First-principles data

With hybrid DFT (HSE06), we obtain for InAlB2N4 (Pm) (-0.75% uniaxial strain along [001]) a computed smallest direct gap of 3.569 eV.

Calculations on Sr2Y2LiAgSe6 (Amm2) with DFT (r2SCAN) yield a computed smallest direct gap of 2.093 eV.

Calculations on orthorhombic HgO6Pd3 (No. 65) with hybrid DFT (HSE06) yield a computed smallest direct gap of 1.222 eV.

With hybrid DFT (HSE06), we obtain for Ag5BiF8 (C2/m) a computed smallest direct gap of 3.288 eV.